Co(CO)₃(NO)* → Co(CO)₂(NO)* + CO* on Si-terminated CoSi₂(111) with 3.6 CO nm⁻² preadsorbed (slab area 1.12 × 10⁻¹⁴ cm² per cell) was studied in RPBE//rev-vdW-DF2 (remark: the reactant is unbound in this method, so this means little), where its reaction barrier measured from the adsorbed reactant equals 0.45 eV. Within rev-vdW-DF2, the decomposition of chemisorbed or physisorbed SiHCl₃ to surface-bound SiHCl₂ and Cl on Si/Ti-terminated Ti₅Si₃(0001) (remark: this method missed its lab check; the program warned about an electronic state; the saddle has no imaginary mode on a rigid slab; the barrier may be too low, as DFT didn't follow the whole path; it probably has a faster way to split) is found to have a reaction barrier measured from the adsorbed reactant of 0.05 eV. Within RPBE//rev-vdW-DF2, the reaction Mo(cyclo[C(CH2)CHCHCHCHCH])(PhMe)* → Mo(PhMe)* + cyclo[C(CH2)CHCHCHCHCH]* on Mo(110) (remark: an adsorbate's ring lies on the surface, and has nearly left its metal) is found to have a reaction barrier measured from the adsorbed reactant of 0.52 eV. Within rev-vdW-DF2, WCl₅* dissociation to WCl₄* + Cl* on the (112) face of Si-terminated tetragonal WSi₂ carrying 3.2 N(CH₃)₂ per nm² (slab area 1.24 × 10⁻¹⁴ cm² per cell) (remark: this method missed its lab check on clean surfaces' barriers; only an estimate, as no saddle converged) is found to have a reaction barrier measured from the adsorbed reactant of 0.13 eV, a transition-state energy referenced to the vapour-phase reactant of -1.83 eV and a transition-state destabilisation relative to the clean surface, both energies referenced to the gas (positive = less stable) of 0.97 eV.